formula & space group & system & method & migration energy (E_m) for three-dimensional transport [eV] \\
\hline
bixbyite Y2O3 & Ia-3 & Zn_{i} migration, q=+2 & HSE & 0.81 \\